La2PdGe2(010) slab (C2/m), d_slab = 4.4 Å by r2SCAN => surface energy per unit area 1.12 J m-2
Mg2InBi (Pmmn), (100) surface, 10.5 Å film by SOGGA => surface energy per unit area 0.45 J m-2
InGa4P4Sb(100) slab (Imm2), d_slab = 7.9 Å by r2SCAN => surface energy per unit area 0.67 J m-2
TaNb5Ru6(010) slab (Immm), d_slab = 10.3 Å by MACE-MPA-0 (machine-learned potential) => surface energy per unit area 2.46 J m-2
TiNi3Al4(100) slab (I4/mmm), d_slab = 5.8 Å by SevenNet-0 (machine-learned potential) => surface energy per unit area 1.40 J m-2
Be2Zr(10-11) slab (P6/mmm), d_slab = 9.2 Å by LDA (remark: doubtful: it includes the strain energy of another functional's geometry) => surface energy per unit area 1.95 J m-2
Ni3AuInBi(11-20) slab (P3m1), d_slab = 4.4 Å by r2SCAN+rVV10 => surface energy per unit area 1.01 J m-2
CuInSn(110) slab (F-43m), d_slab = 8.9 Å by r2SCAN => surface energy per unit area 0.62 J m-2
HfZrAg(100) slab (I4mm), d_slab = 8.0 Å by PBEsol => surface energy per unit area 2.01 J m-2
Co3Al4(10-11) slab (R-3m), d_slab = 3.4 Å by PET-OMat-S (machine-learned potential) => surface energy per unit area 2.00 J m-2
GaAl2Sb3 (Cc), (010) surface, 6.5 Å film by r2SCAN => surface energy per unit area 0.63 J m-2
CaPtH4 (Immm), (100) surface, 3.9 Å film by r2SCAN => surface energy per unit area 0.44 J m-2
Hf2Zr2TiN5(110) slab (I4mm), d_slab = 6.7 Å by HSE06 (remark: doubtful: it includes the strain energy of another functional's geometry) => surface energy per unit area 1.46 J m-2
In2Ga3As3Sb2(010) slab (Cm), d_slab = 6.4 Å by vdW-DF2 (remark: doubtful: it includes the strain energy of another functional's geometry) => surface energy per unit area 0.41 J m-2
Ir3Se2Te4 (C2/m), (110) surface, 7.7 Å film by N12 => surface energy per unit area 1.03 J m-2
TaMoN2(11-20) slab (P-3m1), d_slab = 4.3 Å by MACE-MPA-0 (machine-learned potential) => surface energy per unit area 2.22 J m-2
Ga3AlAs3Sb(11-20) slab (R3m), d_slab = 4.1 Å by r2SCAN => surface energy per unit area 0.53 J m-2
Sr3Cr2O8(100) slab (C2), d_slab = 12.9 Å by LDA (remark: doubtful: it includes the strain energy of another functional's geometry) => surface energy per unit area 0.96 J m-2
LiI (Fm-3m), (110) surface, 6.3 Å film by PET-MAD-S 1.6 (machine-learned potential) => surface energy per unit area 0.26 J m-2
FeCu8(100) slab (I4/mmm), d_slab = 7.6 Å by MACE-MPA-0 (machine-learned potential) (remark: not the ground state) => surface energy per unit area 1.46 J m-2
HfO2 (C2/m), (110) surface, 8.9 Å film by HSE06 => surface energy per unit area 0.92 J m-2
BeHgS2 (R3m), (11-20) surface, 5.6 Å film by r2SCAN => surface energy per unit area 0.24 J m-2
CaHgBr2 (R-3m), (11-20) surface, 10.4 Å film by HSE12s+SOC (remark: doubtful: it includes the strain energy of another functional's geometry) => surface energy per unit area 0.23 J m-2
Ba2ThS6(100) slab (P42/nmc), d_slab = 10.9 Å by PET-OMat-S (machine-learned potential) => surface energy per unit area 0.39 J m-2
MgAg4Al2 (R-3m), (0001) surface, 13.9 Å film by PBEsol => surface energy per unit area 0.82 J m-2
CrPtNi3(010) slab (C2/m), d_slab = 5.4 Å by MACE-MPA-0 (machine-learned potential) => surface energy per unit area 2.33 J m-2
In2Te(100) slab (C2/m), d_slab = 12.9 Å by optB88-vdW (remark: doubtful: it includes the strain energy of another functional's geometry) => surface energy per unit area 0.37 J m-2
Ca2MgPd2(100) slab (Immm), d_slab = 8.6 Å by SevenNet-l3i5 (machine-learned potential) => surface energy per unit area 0.64 J m-2
BaTiO3 (barium titanate) (C2/m), (001)-oriented surface, d_slab = 12.1 Å by HISS (remark: doubtful: it includes the strain energy of another functional's geometry) => surface energy per unit area 0.72 J m-2
VPt4Pd2(001) slab (C2/m), d_slab = 12.2 Å by r2SCAN+SOC (remark: doubtful: it includes the strain energy of another functional's geometry) => surface energy per unit area 2.00 J m-2
Zr2AgAl2(100) slab (P4/mbm), d_slab = 13.2 Å by SevenNet-l3i5 (machine-learned potential) => surface energy per unit area 1.36 J m-2
Cr8N(100) slab (P42/mnm), d_slab = 16.5 Å by HSE12 (remark: doubtful: it includes the strain energy of another functional's geometry) => surface energy per unit area 3.53 J m-2